{"compound": "methylated amorphous SiO2 (a model of SiOCH), with 2.8 Si-CH3 and 1.4 OH per nm²", "system": "H2 adsorbed on a full inhibitor layer of butanoic acid (bound by nPrCOOH + OH* → C4H7O2* + H2O; 0.7 per nm²), 1.45 nm² cell", "method": "transition-state theory on HSE06-D3(BJ)//r2SCAN+rVV10", "remark": "r2SCAN+rVV10 missed its lab check on layers' densities and losses; one patch of a glass that a learned potential made; the slab may have a lower form", "Arrhenius activation energy E_a,des for desorption of the intact molecule, T = 250 °C [eV]": 0.03, "lg(k_des/s⁻¹), molecular desorption, T = 150 °C": 11.7, "lg(k_des/s⁻¹), molecular desorption, T = 250 °C": 11.8, "lg(k_des/s⁻¹), molecular desorption, T = 350 °C": 11.9, "lg(k_des/s⁻¹), molecular desorption, T = 450 °C": 11.9}
{"compound": "a-HfO₂ with an OH site density of 6.7 sites/nm²", "system": "tris(methylcyclopentadienyl)yttrium adsorbed on a full inhibitor layer of butanethiol (bound by BuSH + OH* → C4H9S* + H2O; 3.3 per nm²), less one molecule per cell,, supercell area of 1.19 nm²", "method": "transition-state theory on HSE06-D3(BJ)//r2SCAN+rVV10", "remark": "not checked against measurements; one patch of a glass that a learned potential made; with estimated vibrations", "Arrhenius activation energy E_a,des for desorption of the intact molecule, T = 250 °C [eV]": 1.44, "lg(k_des/s⁻¹), molecular desorption, T = 150 °C": 2.7, "lg(k_des/s⁻¹), molecular desorption, T = 250 °C": 6.0, "lg(k_des/s⁻¹), molecular desorption, T = 350 °C": 8.2}
{"compound": "W(110) surface covered by half a monolayer of oxygen on triply coordinated sites in a (2×1) pattern", "system": "MoCl5 adsorbed on a full inhibitor layer of butanethiol (bound by BuSH → C4H9S* + ½ H2; 5.3 per nm²), less one molecule per cell,, supercell area of 1.70 nm²", "method": "transition-state theory on optB88-vdW//r2SCAN+rVV10", "remark": "not checked against measurements; each molecule is taken to wait as the bound ion; the adsorbed precursor is ionized, so this holds only at about one per cell; the reference layer relaxed to a lower form; with estimated vibrations", "Arrhenius activation energy E_a,des for desorption of the intact molecule, T = 400 °C [eV]": 1.55, "lg(k_des/s⁻¹), molecular desorption, T = 250 °C": 1.9, "lg(k_des/s⁻¹), molecular desorption, T = 400 °C": 5.2, "lg(k_des/s⁻¹), molecular desorption, T = 550 °C": 7.3}
{"compound": "clean (0001) facet of Ru", "system": "tetrakis(dimethylamido)hafnium adsorbed on a full inhibitor layer of diethyl disulfide (bound by Et2S2 → 2 C2H5S*; 2.5 per nm²), less one molecule per cell,, supercell area of 1.57 nm²", "method": "transition-state theory on r2SCAN+rVV10", "remark": "not checked against measurements; with estimated vibrations", "Arrhenius activation energy E_a,des for desorption of the intact molecule, T = 250 °C [eV]": 1.51, "log10 of the frequency factor for molecular desorption in s⁻¹ at 250 °C": 23.6, "lg(k_des/s⁻¹), molecular desorption, T = 150 °C": 5.6, "lg(k_des/s⁻¹), molecular desorption, T = 250 °C": 9.0, "lg(k_des/s⁻¹), molecular desorption, T = 350 °C": 11.3}
{"compound": "bare Mo(110)", "system": "MoCl5 adsorbed on a full inhibitor layer of benzenethiol (bound by PhSH → C6H5S* + ½ H2; 2.0 per nm²), less one molecule per cell,, 1.54 nm² cell", "method": "transition-state theory on rev-vdW-DF2//r2SCAN+rVV10", "remark": "not checked against measurements; its electronic state is in doubt; with estimated vibrations", "Arrhenius activation energy E_a,des for desorption of the intact molecule, T = 400 °C [eV]": 6.34, "lg(k_des/s⁻¹), molecular desorption, T = 250 °C": -43.1, "lg(k_des/s⁻¹), molecular desorption, T = 400 °C": -29.4, "lg(k_des/s⁻¹), molecular desorption, T = 550 °C": -20.8}
{"compound": "amorphous Si₃N₄ with surface densities of 4.3 NH₂ and 4.3 NH per nm²", "system": "bis(ethylcyclopentadienyl)ruthenium adsorbed on a full inhibitor layer of pinacolborane (bound by HBpin + H* → BC6H12O2* + H2; 1.7 per nm²), supercell area of 1.16 nm²", "method": "transition-state theory on HSE06-D3(BJ)//r2SCAN+rVV10", "remark": "not checked against measurements; one patch of a glass that a learned potential made; the slab has a lower form; with estimated vibrations", "Arrhenius activation energy E_a,des for desorption of the intact molecule, T = 250 °C [eV]": 0.66, "lg(k_des/s⁻¹), molecular desorption, T = 150 °C": 10.3, "lg(k_des/s⁻¹), molecular desorption, T = 250 °C": 11.9, "lg(k_des/s⁻¹), molecular desorption, T = 350 °C": 12.9}
{"compound": "bare TiN(100) surface", "system": "MoCl5 adsorbed on a full inhibitor layer of phenylphosphonic acid (bound by PhPO3H2 → PC6H6O3* + ½ H2; 4.5 per nm²), supercell area of 1.78 nm²", "method": "transition-state theory on rev-vdW-DF2//r2SCAN+rVV10", "remark": "not checked against measurements; each molecule is taken to wait as the bound ion; the adsorbed precursor is ionized, so this holds only at about one per cell; with estimated vibrations", "Arrhenius activation energy E_a,des for desorption of the intact molecule, T = 400 °C [eV]": 1.35, "lg(k_des/s⁻¹), molecular desorption, T = 250 °C": 3.8, "lg(k_des/s⁻¹), molecular desorption, T = 400 °C": 6.8, "lg(k_des/s⁻¹), molecular desorption, T = 550 °C": 8.6}
{"compound": "amorphous Al2O3 with 7.2 OH per nm²", "system": "bis(acetylacetonato)dioxomolybdenum adsorbed on a full inhibitor layer of bis(dimethylamino)dimethylsilane (bound by SiMe2(NMe2)2 + H* → SiC4H12N* + C2H7N; 1.8 per nm²), less one molecule per cell,, 1.11 nm² cell", "method": "transition-state theory on optB88-vdW//r2SCAN+rVV10", "remark": "not checked against measurements; crowded by its periodic images; one patch of a glass that a learned potential made; the slab has a lower form; with estimated vibrations", "Arrhenius activation energy E_a,des for desorption of the intact molecule, T = 250 °C [eV]": 2.13, "lg(k_des/s⁻¹), molecular desorption, T = 150 °C": -3.8, "lg(k_des/s⁻¹), molecular desorption, T = 250 °C": 1.0, "lg(k_des/s⁻¹), molecular desorption, T = 350 °C": 4.3}
{"compound": "wurtzite CoO(0001) with 5.7 bridging OH per nm² (a model of cobalt's native oxide), carrying the product of RuCp2 → C10H9Ru* + H* (by C-H scission, and then H2O leaves to the gas, taking the surface's OH with it)", "system": "H2 adsorbed, supercell area of 1.40 nm²", "method": "transition-state theory on r2SCAN+rVV10", "remark": "not checked against measurements; the precursor's own reaction is doubtful", "Arrhenius activation energy E_a,des for desorption of the intact molecule, T = 250 °C [eV]": 0.03, "log10 of the frequency factor for molecular desorption in s⁻¹ at 250 °C": 13.1, "lg(k_des/s⁻¹), molecular desorption, T = 150 °C": 12.8, "lg(k_des/s⁻¹), molecular desorption, T = 250 °C": 12.8, "lg(k_des/s⁻¹), molecular desorption, T = 350 °C": 12.9, "lg(k_des/s⁻¹), molecular desorption, T = 450 °C": 12.9}
{"compound": "disordered RuO2 layer on Ru(0001), with 3.8 OH per nm² (a model of ruthenium's native oxide)", "system": "tricarbonyl(trimethylenemethane)ruthenium adsorbed on a full inhibitor layer of butylphosphonic acid (bound by BuPO3H2 + OH* → PC4H10O3* + H2O; 3.8 per nm²), less one molecule per cell,, 1.57 nm² cell", "method": "transition-state theory on r2SCAN+rVV10", "remark": "not checked against measurements; its electronic state is in doubt; one patch of a glass that a learned potential made; the reference layer relaxed to a lower form; with estimated vibrations", "Arrhenius activation energy E_a,des for desorption of the intact molecule, T = 250 °C [eV]": 0.48, "log10 of the frequency factor for molecular desorption in s⁻¹ at 250 °C": 17.6, "lg(k_des/s⁻¹), molecular desorption, T = 150 °C": 11.8, "lg(k_des/s⁻¹), molecular desorption, T = 250 °C": 13.0}
{"compound": "amorphous MoO₃ with 4.1 OH/nm² (model of the native oxide on Mo)", "system": "bis(ethylcyclopentadienyl)ruthenium adsorbed on a full inhibitor layer of (dimethylamino)trimethylsilane (bound by SiMe3(NMe2) + H* → SiC3H9* + C2H7N; 2.7 per nm²), supercell area of 1.46 nm²", "method": "transition-state theory on rev-vdW-DF2//r2SCAN+rVV10", "remark": "not checked against measurements; one patch of a glass that a learned potential made; with estimated vibrations", "Arrhenius activation energy E_a,des for desorption of the intact molecule, T = 250 °C [eV]": 0.58, "lg(k_des/s⁻¹), molecular desorption, T = 150 °C": 11.3, "lg(k_des/s⁻¹), molecular desorption, T = 250 °C": 12.6}
{"compound": "clean (110) facet of Cu", "system": "MoO2Cl2 adsorbed on a full inhibitor layer of (dimethylamino)trimethylsilane (bound by SiMe3(NMe2) → SiC5H14N* + ½ H2; 1.9 per nm²), less one molecule per cell,, supercell area of 1.08 nm²", "method": "transition-state theory on rev-vdW-DF2//r2SCAN+rVV10", "remark": "not checked against measurements; with estimated vibrations", "Arrhenius activation energy E_a,des for desorption of the intact molecule, T = 400 °C [eV]": 1.84, "lg(k_des/s⁻¹), molecular desorption, T = 250 °C": -0.6, "lg(k_des/s⁻¹), molecular desorption, T = 400 °C": 3.4, "lg(k_des/s⁻¹), molecular desorption, T = 550 °C": 5.9}